## CsLiO (P2_1/c)
optB86b-vdW results
average volume per atom: 19 Å3/atom